HSE06-D3(BJ)//r2SCAN+rVV10 gives the reaction O-H* + Mo(PhEt)2 → O-Mo(PhEt)(PhEt·H)* (Mo(PhEt)2 = bis(ethylbenzene)molybdenum) on dried amorphous SiO2 with 1.4 × 10¹⁴ free OH/cm² and strained, exposed surface Si (slab cell with a surface area of 1.45 nm²) (remark: not checked against measurements; one patch of a glass that a learned potential made; the slab has a lower form) an energy of the adsorbed products relative to the separated reactants of -0.51 eV.
RPBE//r2SCAN+rVV10 gives the reaction Ru(PhEt)(Et-chd) → C16H21Ru* + H* (by C-H scission; Ru(PhEt)(Et-chd) = (1-ethyl-1,4-cyclohexadiene)(ethylbenzene)ruthenium) on O-terminated TiN(111) with 1 ML O on the sites of the next N layer and H on 1/3 of the O atoms (slab cell with a surface area of 0.93 nm²) (remark: not checked against measurements) an energy of the adsorbed products relative to the separated reactants of 3.23 eV.
rev-vdW-DF2//r2SCAN+rVV10 gives the reaction [C6H6N]* + MoCl5 → Cl* + [C6H6N]MoCl4 at a full inhibitor layer of aniline (bound by aniline + OH* → C6H6N* + H2O; 4.6 per nm²) on hydroxylated monoclinic HfO2(-111) slab with a terminal OH density of 2.3 nm⁻² and a bridging OH density of 2.3 nm⁻² (slab cell with a surface area of 1.31 nm²) (remark: not checked against measurements) an energy of the adsorbed products relative to the separated reactants of -1.37 eV and an overall energy change of reaction from isolated reactants to isolated products of -0.68 eV.
optB88-vdW//r2SCAN+rVV10 predicts that the reaction HfCp(NMe2)3 → Hf(NMe2)3* + C5H5* (HfCp(NMe2)3 = (cyclopentadienyl)tris(dimethylamido)hafnium) on bare Ir(111) surface (slab cell with a surface area of 1.02 nm²) (remark: not checked against measurements) has an energy of the adsorbed products relative to the separated reactants of -2.84 eV.
RPBE//r2SCAN+rVV10 gives the reaction C8H17S* + H2O → OctSH + OH* at a full inhibitor layer of 1-octanethiol (bound by OctSH → C8H17S* + ½ H2; 6.1 per nm²) on bare Cu(111) surface (slab cell with a surface area of 1.48 nm²) (remark: r2SCAN+rVV10 missed its lab check on layers' densities and losses) an energy of the adsorbed products relative to the separated reactants of 1.80 eV, an overall energy change of reaction from isolated reactants to isolated products of -0.66 eV, an overall reaction energy, separated reactants to separated products (annealed surface) of -0.91 eV and a by-product desorption energy of -2.46 eV.
rev-vdW-DF2//r2SCAN+rVV10 predicts that the reaction [C4H9S]* + Al(iBu)3 → iBu* + [C4H9S]Al(iBu)2 (Al(iBu)3 = triisobutylaluminium) at a full inhibitor layer of butanethiol (bound by BuSH → C4H9S* + ½ H2; 5.7 per nm²), less one molecule per cell, on bare Ru(0001) (1.57 nm² cell) (remark: not checked against measurements) has an energy of the adsorbed products relative to the separated reactants of 1.00 eV.
r2SCAN+rVV10 predicts that the reaction CoCp2 → C10H9Co* + H* (by C-H scission; CoCp2 = bis(cyclopentadienyl)cobalt) at a full inhibitor layer of acetic acid (bound by AcOH → C2H3O2* + ½ H2; 6.8 per nm²) on bare Co(0001) (1.47 nm² cell) (remark: not checked against measurements; the inhibitors move aside, over an unknown barrier) has an energy of the adsorbed products relative to the separated reactants of 1.71 eV.
rev-vdW-DF2//r2SCAN+rVV10 gives the reaction [C12H28NSi]* + Mo(CO)6 → [C12H28NSi]Mo(CO)5* + CO at a full inhibitor layer of (dimethylamino)dimethyl(octyl)silane (bound by SiMe2(nOct)(NMe2) → SiC12H28N* + ½ H2; 2.6 per nm²) on bare Mo(110) surface (slab cell with a surface area of 1.54 nm²) (remark: not checked against measurements) an energy of the adsorbed products relative to the separated reactants of 0.38 eV and an overall energy change of reaction from isolated reactants to isolated products of 0.53 eV.
rev-vdW-DF2//r2SCAN+rVV10 gives the reaction Si(nPr)(OMe)3 → C6H15O3Si* + H* (by C-H scission, with the H going to the surface's N; Si(nPr)(OMe)3 = trimethoxy(propyl)silane) on clean distorted cubic-phase TaN(100) (slab cell with a surface area of 1.54 nm²) (remark: not checked against measurements; a structure isn't fully relaxed; its electronic state is in doubt; the ideal slab's distortion is peculiar to this cell) an energy of the adsorbed products relative to the separated reactants of -2.20 eV.
rev-vdW-DF2//r2SCAN+rVV10 predicts that the reaction C5H5N* + H2O → C5H5NO + 2 H* at a full inhibitor layer of pyridine (bound by pyridine → C5H4N* + H*; 2.0 per nm²) on amorphous MoO3 with 4.1 OH per nm² (a model of molybdenum's native oxide) (1.46 nm² cell) (remark: r2SCAN+rVV10 missed its lab check on layers' densities and losses; its electronic state is in doubt; one patch of a glass that a learned potential made) has an overall energy change of reaction from isolated reactants to isolated products of 0.74 eV.
rev-vdW-DF2//r2SCAN+rVV10 predicts that the reaction Hf(NMe2)4 → Hf(NMe2)3* + NMe2* (Hf(NMe2)4 = tetrakis(dimethylamido)hafnium) on bare tetragonal W2N(001) in the β-Mo2N structure (slab cell with a surface area of 1.46 nm²) (remark: not checked against measurements; its electronic state is in doubt; the slab has a lower form) has an energy of the adsorbed products relative to the separated reactants of -3.84 eV.
optB88-vdW//r2SCAN+rVV10 gives the reaction C11H26NSi* + H2O → C11H27NSi + OH* at a full inhibitor layer of (dimethylamino)dimethyl(octyl)silane (bound by SiMe2(nOct)(NMe2) → SiC11H26N* + CH3*; 1.3 per nm²) on bare W(110) surface (slab cell with a surface area of 1.48 nm²) (remark: r2SCAN+rVV10 missed its lab check on layers' densities and losses) an overall energy change of reaction from isolated reactants to isolated products of 1.62 eV and an overall reaction energy, separated reactants to separated products (annealed surface) of 1.55 eV.
r2SCAN+rVV10 gives the reaction HfCl4 → HfCl3* + Cl* at a full inhibitor layer of aniline (bound by aniline → C6H6N* + H*; 3.6 per nm²) on bare CoSi2(111) slab with a Si-Co-Si top trilayer (slab cell with a surface area of 1.10 nm²) (remark: not checked against measurements) an energy of the adsorbed products relative to the separated reactants of -0.20 eV.
rev-vdW-DF2//r2SCAN+rVV10 predicts that the reaction Ru(dmbd)(CO)3 → Ru(dmbd)(CO)2* + CO (Ru(dmbd)(CO)3 = tricarbonyl(2,3-dimethylbutadiene)ruthenium) on hydroxylated rutile SnO2(110), with 4.7 terminal OH and 4.7 bridging OH per nm² (1.29 nm² cell) (remark: not checked against measurements; sensitive to the slab's thickness) has an energy of the adsorbed products relative to the separated reactants of 0.83 eV, an overall energy change of reaction from isolated reactants to isolated products of 0.89 eV and a by-product desorption energy of 0.06 eV.
r2SCAN+rVV10 predicts that the reaction Mo(CO)6 → Mo(CO)5* + CO on Si(100)-(2×1), with one NH2 and one H on each dimer, and every NH2 on the same side of the row (1.18 nm² cell) (remark: not checked against measurements) has an energy of the adsorbed products relative to the separated reactants of 0.15 eV, an overall energy change of reaction from isolated reactants to isolated products of 0.30 eV and a by-product desorption energy of 0.15 eV.
r2SCAN+rVV10 predicts that the reaction O-[C5H13O2Si]* + MoCl5 → O-MoCl4* + [C5H13O2Si]Cl at a full inhibitor layer of trimethoxy(propyl)silane (bound by Si(nPr)(OMe)3 + H* → SiC5H13O2* + CH4O; 1.6 per nm²) on amorphous Ta2O5 surface bearing 4.7 OH groups per nm² (slab cell with a surface area of 1.27 nm²) (remark: not checked against measurements; one patch of a glass that a learned potential made; the slab has a lower form) has an energy of the adsorbed products relative to the separated reactants of -0.69 eV and an overall energy change of reaction from isolated reactants to isolated products of -0.19 eV.